r2SCAN+rVV10 gives the reaction Ru(EtCp)* + H2 → RuH(EtCp)* + H* (with that H on an atom that held the fragment) on methylated amorphous SiO2 (a model of SiOCH), with 2.8 Si-CH3 and 1.4 OH per nm², carrying the product of O-H* + Ru(EtCp)2 → O-Ru(EtCp)* + EtCpH (1.45 nm² supercell) (remark: one patch of a glass that a learned potential made; the precursor's own reaction is doubtful; the slab may have a lower form) a d_H-O (new bond, product state) of 0.99 Å and a d_Ru-H (new bond, product state) of 1.69 Å.